* Cd5S3Te2(100) surface (I-4m2), d_slab = 8.8 Å: PBE+D4 E_vac − E_CBM 4.13 eV
* BaZnAsF(100) surface (P4/nmm), d_slab = 6.3 Å: PBE+D3(BJ) E_vac − E_CBM 2.81 eV